DFT results

| Formula | Symmetry | Case | Functional | Remark | Result | measured |
|---|---|---|---|---|---|---|
| Pb2ZrTiO6 | I4mm | (211) surface | r²SCAN | perhaps lowered by a distortion | surface formation energy 0.96 J m-2 | - |
| AgAu8(110) surface | No. 139 | - | r²SCAN | - | workfunction 5.05 eV | - |
| ordered Ga0.75Al0.25P | No. 121 | - | DD-RSH-CAM with spin-orbit coupling | - | calculated bandgap 2.33 eV | - |
| Rb2Pb2Te3 | C2/c | - | HSE | - | calculated bandgap 1.07 eV | - |
| KInBr3 | P-3 | - | r2SCAN+rVV10 | - | heat of formation -1.39 eV per atom | - |
| ordered Ge0.125Si0.875O2 | No. 71 | - | r²SCAN | - | hydrogenic donor ionization energy E_D 86.3 meV; donor Bohr radius 7.5 Å; static dielectric constant for point-charge screening 11.0 | - |
| Cu3InO6 | No. 12 | - | r²SCAN | - | compression modulus 86 GPa | - |
| MgCd2Te3 | No. 9 | - | HSE | - | calculated smallest direct band-gap energy E_g,dir 2.08 eV; calculated band-gap energy (incl. SOC) 1.79 eV | - |
| Mg3Pd4Sb | R-3m | - | r²SCAN | - | modulus of elasticity in shear 39 GPa; Young's modulus (Y) 106 GPa | - |
| Y15MnO16(O2)8 | No. 8 | - | r²SCAN | the magnetic order is undecided | largest atomic magnetic moment 3.30 μ_B; saturation magnetisation μ_0M_s 0.08 T; energy gain of the FM state over the most stable alternative spin configuration 0.0 meV per magnetic atom | - |
| Sr2CoNbO6 | Fm-3m | temperature: 300 | self-consistent phonons (a learned potential corrected by r2SCAN+U, on DFT's structure as the potential relaxed it when warm) | - | minimum static SCPH frequency in the superlattice at 300 K with an r2SCAN+U-corrected potential 77 cm^-1; lowest cell-doubling phonon frequency in the static limit (SCPH, 300 K, r2SCAN+U-corrected MLIP) 97 cm^-1; static ω(Γ) of the lowest optical branch (SCPH, 300 K, r2SCAN+U-corrected MLIP) 78 cm^-1; degree of anharmonicity σ at 300 K with zero-point vibrations, from SCPH using a potential corrected to r2SCAN+U 0.17; volume per atom at 300 K from SCPH with an r2SCAN+U-corrected potential 11.86 Å^3/atom; SCPH vibrational Helmholtz free energy at T = 300 K (r2SCAN+U-corrected ML potential) 36.1 meV per atom | - |
| V3SiN | No. 63 | - | GGA-PBEsol | - | atomic volume 11.1 Å^3/atom | - |
| CrTa3Se6 | P6322 | - | r²SCAN | - | modulus of elasticity in shear 56 GPa; Young's modulus (Y) 133 GPa | - |
| Ti3Ni5(110) surface | No. 123 | - | the study of adsorption in HSE06 (starting from r2SCAN's structures) | - | OH adsorption energy (HSE06) -1.98 eV; HSE06-calculated chlorine adsorption energy ΔE_Cl -2.33 eV; HSE06 adsorption energy difference E_ads(Cl) − E_ads(OH) -0.35 eV | - |
| Sr3(BO3)As | No. 194 | - | HSE | - | calculated smallest direct band-gap energy E_g,dir 3.03 eV | - |
| TlAuO2(11-20) surface | No. 166 | - | r²SCAN | - | workfunction 5.25 eV | - |
| Ta5Ge3B(11-20) surface | No. 193 | - | r²SCAN | - | workfunction 4.46 eV | - |
| ordered In1.5Al0.5O3 | No. 206 | - | r2SCAN+rVV10 | - | heat of formation -2.21 eV per atom | - |
| SrCu4Al6 | No. 187 | - | r²SCAN | - | mean formation energy of a set of vacancies 1.11 eV | - |
| Mn2FeGe3 | No. 143 | - | r²SCAN | - | atomic volume 13.8 Å^3/atom | - |
| Ag2InBS4 | No. 82 | - | HSE | - | calculated bandgap 2.15 eV | - |
| Ce3GaC(111) surface | No. 221 | - | r²SCAN | - | surface formation energy 1.13 J m-2 | - |
| AgZnGaTe3 | No. 8 | - | QSGW | - | calculated bandgap 1.44 eV | - |
| Zr2Mo3Co | No. 194 | - | r²SCAN | - | net magnetization 0.00 μB per atom | - |
| ScPd3Sn(110) surface | No. 63 | - | r²SCAN | - | workfunction 4.31 eV | - |
| Cu2HfSe3 | No. 12 | - | r2SCAN+rVV10 | - | calculated density 7.35 g cm⁻³; E_hull (compound itself excluded from the hull) -1 meV per atom; atomisation energy per atom 4.69 eV per atom | - |
| ZrMnRh2 | No. 123 | - | r²SCAN | - | heat of formation -0.77 eV per atom | - |
| calcium magnesium oxide | No. 62 | - | r²SCAN | - | calculated density 3.40 g cm⁻³; E_hull (compound itself excluded from the hull) 102 meV per atom; atomisation energy per atom 5.36 eV per atom | - |
| bismuth scandate | No. 15 | - | HSE | - | calculated smallest direct band-gap energy E_g,dir 4.05 eV | - |
| thallium chloride | No. 63 | - | optB86b-vdW | - | heat of formation -1.13 eV per atom | TlCl (Pm-3m): formation enthalpy -48.6 kcal/mol (298 K) |
| Nb2Se | No. 129 | - | r2SCAN+rVV10 | - | modulus of elasticity in shear 47 GPa; Young's modulus (Y) 118 GPa | - |
| ordered Mg0.5Zn0.5Se | No. 115 | - | HSE | - | calculated bandgap 2.94 eV | - |